DFT results

alpha-SrSiO3 (space group C2/c), face: (0 0 1) | a learned potential, on slabs that it relaxed and DFT didn't | mean surface energy of the equilibrium shape, from slabs that a learned potential relaxed and DFT didn't 0.95 J/m² | share of the equilibrium shape on its main form of face, from slabs that a learned potential relaxed and DFT didn't 25 % | flatness of the equilibrium shape, from slabs that a learned potential relaxed and DFT didn't 1.089 | elongation of the equilibrium shape, from slabs that a learned potential relaxed and DFT didn't 1.36 | sphericity of the equilibrium shape, from slabs that a learned potential relaxed and DFT didn't 0.91 | share of the equilibrium shape on {001}, from slabs that a learned potential relaxed and DFT didn't 4 %
hexagonal BaLiSb (10$\bar{1}$1) surface (space group P6$_{3}$/mmc) | r2SCAN+rVV10 (remark: perhaps lowered by a distortion) | surface energy 0.67 J/m2
orthorhombic Mo$_{12}$NiSi$_{3}$ (212) surface (space group Pmmm) | r2SCAN meta-GGA (remark: on (212), with the saddle 0.64 eV below the gas) | barrier to splitting gaseous NH3 in r2SCAN 0.00 eV
Dy2RuCd2 (space group I4/mmm) | r2SCAN meta-GGA (remark: 4f levels left out) | calculated band gap 0.00 eV
hexagonal GeSb$_{2}$Te$_{4}$ | r2SCAN+rVV10 | density 6.33 g/cm³ | energy above competing phases 8 meV/atom | cohesive energy 2.91 eV/atom; vs measured: density = 6.467 g/cm³ (stable, layered, calculated from lattice parameters)
La3Pt8Ga3 (space group Immm) | r2SCAN+rVV10 | volume 19.5 Å³/atom
hexagonal IrMn$_{3}$ (20$\bar{2}$1) surface (space group P6$_{3}$/mmc) | r2SCAN meta-GGA | work function 4.27 eV
hexagonal As$_{3}$Ba$_{5}$ (space group P6$_{3}$/mcm) | r2SCAN meta-GGA | volume 37.8 Å³/atom
paralstonite BaC$_{2}$CaO$_{6}$ | r2SCAN+U ΔSCF, scaled to measurement | estimated energy of Ce³⁺'s lowest 4f-5d absorption 3.60 eV
InTi8Nb8Sb7O48 (space group P1), (10-1) surface | r2SCAN meta-GGA | surface energy 0.91 J/m2
perovskite KO$_{3}$Ta | a search for hops corrected in HSE06 (with a learned potential, which alone relaxed some or all structures) | migration barrier for interstitial H in all three directions, by HSE06 0.563 eV
YZr3N4 (space group Pm-3m), interstitial Ga | r2SCAN meta-GGA (remark: with one N atom pushed out of its site) | volume that one added Ga atom takes up 27.2 Å³